Ni4VTa (space group Pmmn); DFT (LDA); near-Fermi-level density of states (DOS, window half-width ≈ 0.4 eV): 0.655 states/eV per atom
VZnO3 (space group R-3); N12; near-Fermi-level density of states (DOS, window half-width ≈ 0.4 eV): 0.526 states/eV per atom; spin polarisation of the electronic states near the Fermi level: 80.23 %; largest local magnetic moment (spin contribution): 1.384 μ_B
InCuPdZr (space group P4_2/mmc); DFT-r2SCAN; near-Fermi-level density of states (DOS, window half-width ≈ 0.4 eV): 0.402 states/eV per atom
NiFe2Hf3 (space group I4/mmm), I4/mmm configuration, 67% heteroatomic pairs; DFT-r2SCAN; near-Fermi-level density of states (DOS, window half-width ≈ 0.4 eV): 0.686 states/eV per atom; ΔE relative to the P4/mmm configuration: 5.963 meV atom⁻¹